The (010) surface of Hg$_2$Zn$_3$Se$_3$Te$_2$ [#8] (8.5 Å film) was studied in hybrid DFT (HSE06), where its calculated smallest direct gap equals 1.967 eV. Within hybrid DFT (HSE06), a 2D form of InGa$_2$Te$_3$ is found to have an electron affinity of 3.24 eV. Within hybrid DFT (HSE06), a Ga$_{\mathrm{Zn}}$ center (site 5 of 7) in ordered Cd$_{0.125}$Zn$_{0.875}$Te [#156] (1 in 21) (remark: doubtful: it includes the strain energy of another functional's geometry) is found to have a substitution energy of 1.43 eV. A neutral V$_{\mathrm{Li}}$ center (site 2 of 3) in Li$_5$HF$_4$ [#166] (40-atom cell) was studied in DFT (r2SCAN), where its net spin moment of the cell equals 1 μB and its largest spin moment on one atom equals 0.251 μB. Within DFT (LDA), the (11-20) surface of InGaTe [P3m1] (4.2 Å film) is found to have an ionization potential of 4.41 eV. The (110) surface of Gd$_2$AgZn [#123] (5.1 Å film) was studied in HISS, where its density of states within about 0.2 eV of the Fermi level equals 0.657 states/eV per atom, its spin polarisation near the Fermi level equals 37.14 % and its largest spin moment on one atom equals 7.450 μB. A 2D form of BiTe$_2$Br$_4$ [#2] (1 layer) was studied in HSE06+D3, where its calculated smallest direct gap equals 1.606 eV. Within r2SCAN+rVV10, Au substituting for Ru in Sc2RuAgC [P4/mmm] (1 in 6) is found to have a substitution energy of 0.51 eV.